Simulation summary

LiLa<sub>2</sub>AuO<sub>2</sub>Te<sub>2</sub> in P-4m2, tetragonal, cell parameters taken from LiLa<sub>2</sub>AuO<sub>2</sub>Se<sub>2</sub> / DFT-PBEsol / elastic stiffness constant C<sub>13</sub>: 87.92 GPa / elastic stiffness constant C<sub>33</sub>: 113.9 GPa / elastic stiffness constant C<sub>44</sub>: 38.60 GPa / ν<sub>H</sub>: 0.334 / aggregate compressional wave velocity V<sub>P</sub>: 4.370 km/s / polycrystalline transverse sound velocity: 2.180 km/s
HfReS<sub>2</sub>Se<sub>2</sub> in P-3m1, trigonal / rVV10 / elastic stiffness constant C<sub>13</sub>: 17.15 GPa / elastic stiffness constant C<sub>33</sub>: 48.32 GPa / elastic stiffness constant C<sub>44</sub>: 15.27 GPa / largest atomic spin magnetic moment: 0.681 Bohr magnetons / ν<sub>H</sub>: 0.296
CrIrPd6 in P4/mmm / DFT-PBEsol (remark: doubtful) / elastic stiffness constant C<sub>13</sub>: 176.5 GPa / elastic stiffness constant C<sub>33</sub>: 274.4 GPa / elastic stiffness constant C<sub>44</sub>: 113.6 GPa / largest atomic spin magnetic moment: 2.950 Bohr magnetons / ν<sub>H</sub>: 0.329 / aggregate compressional wave velocity V<sub>P</sub>: 5.023 km/s
Na<sub>2</sub>HCl in P4/mmm, tetragonal / DFT-PBEsol / elastic stiffness constant C<sub>13</sub>: 10.13 GPa / elastic stiffness constant C<sub>33</sub>: 53.10 GPa / elastic stiffness constant C<sub>44</sub>: 12.98 GPa / ν<sub>H</sub>: 0.231 / aggregate compressional wave velocity V<sub>P</sub>: 5.094 km/s / polycrystalline transverse sound velocity: 3.014 km/s